DFT results

HSE predicts that B on Si's site with added H near the interface of pseudomorphic Si0.75Ge0.25 on Si(001) (3.4 Å into the Si0.75Ge0.25 from interface 1) (remark: one site in one model) has a net spin moment (charge state 0) of 0.00 μB.